Simulation summary

compound  space group  method  result
LaGaSn2  P4/mmm  r2SCAN meta-GGA  real relative permittivity (n² − k²) at 633 nm -19; ε2 at 633 nm 23
Li2ScNpSe4  P2/m  HSE06 hybrid DFT  calculated bandgap 0.94 eV
Ca2Pt6GaB  R-3m  r2SCAN meta-GGA  B 2p orbital occupancy per atom 2.7; occupied B 2p band centre relative to EF -5.17 eV
ordered Zr0.5Ti0.5Nb2  P2/m  r2SCAN meta-GGA  ratio of absorption cross-section to particle volume for a small sphere suspended in water at wavelengths of 400 to 700 nm 15 μm²/μm³; ratio of absorption cross-section to particle volume for a small sphere suspended in water at wavelengths of 700 to 1350 nm 3.3 μm²/μm³